{"compound": "TiTa2Rh3", "space_group": "Cmmm", "method": "r2SCAN", "site-resolved magnetic moment (Ti) [μB]": 0.10}
{"compound": "U₂CrBa₃O₉", "space_group": "Cm, #8", "method": "r2SCAN+U", "energy above the convex hull [meV/atom]": 28, "crystallographic density D_x [g/cm³]": 7.75}
{"compound": "CoSrGe₃", "space_group": "I4mm, #107", "method": "r2SCAN", "B_0 [GPa]": 87}
{"compound": "AlNi₃Sc₃", "space_group": "Cmcm, #63", "method": "r2SCAN", "DOS at the Fermi level [per eV per atom]": 0.57}
{"compound": "Au₂KAsS₄", "space_group": "I222, #23", "method": "r2SCAN+rVV10", "As quadrupolar coupling constant C_Q (absolute value) [MHz]": 9.00, "highest As NQR frequency [MHz]": 4.52, "main component V_zz of the EFG tensor at S [×10²¹ V/m²]": 19.5, "EFG asymmetry parameter η at the S site": 0.81, "S quadrupolar coupling constant C_Q (absolute value) [MHz]": 32.8, "highest S NQR frequency [MHz]": 18.1}
{"compound": "Zn₁₀Ag₂Sr", "space_group": "Fmmm, #69", "method": "r2SCAN", "reflectivity at 450 nm [%]": 71, "reflectivity at 550 nm [%]": 73, "reflectivity at 633 nm [%]": 76, "reflectivity at 650 nm [%]": 76}
{"compound": "In₂Cu₂RhNiZr₂", "space_group": "P4̄m2, #115", "method": "r2SCAN", "imaginary part of the dielectric constant due to interband transitions at 3 eV": 15, "imaginary part of the dielectric constant due to interband transitions at 5 eV": 11}
{"compound": "SmRuAsO", "space_group": "P4/nmm", "method": "r2SCAN", "⟨ε_2^inter⟩ (800–2500 nm)": 4.3}
{"compound": "NiSrSi", "space_group": "P2₁/c, #14", "method": "r2SCAN", "elastic stiffness C44 [GPa]": 34.8, "elastic stiffness C55 [GPa]": 33.7, "elastic stiffness C66 [GPa]": 34.7, "elastic stiffness C15 [GPa]": -2.0, "elastic stiffness C25 [GPa]": 8.0, "elastic stiffness C35 [GPa]": -9.6}
{"compound": "LaNa₂AtO₆", "space_group": "R3̄, #148", "method": "r2SCAN", "theoretical E_g [eV]": 1.71}
{"compound": "K₂PbCu(NO₂)₆ (potassium lead hexanitrocuprate(II))", "space_group": "Fmmm, #69", "method": "r2SCAN+U", "number of 3d electrons per copper atom in filled states": 9.3, "DOS-weighted average of E − E_VBM over occupied Cu 3d states [eV]": -4.12, "number of 2p electrons per nitrogen atom in filled states": 2.5, "DOS-weighted average of E − E_VBM over occupied N 2p states [eV]": -7.80, "number of 2p electrons per oxygen atom in filled states": 4.3, "DOS-weighted average of E − E_VBM over occupied O 2p states [eV]": -4.89}
{"compound": "Zn₄Au₈Ba", "space_group": "I4/mmm, #139", "method": "r2SCAN", "main component V_zz of the EFG tensor at Ba [×10²¹ V/m²]": 0.56, "EFG asymmetry parameter η at the Ba site": 0.00, "Ba quadrupolar coupling constant C_Q (absolute value) [MHz]": 3.19, "highest Ba NQR frequency [MHz]": 1.60, "main component V_zz of the EFG tensor at Zn [×10²¹ V/m²]": 3.31, "EFG asymmetry parameter η at the Zn site": 0.56}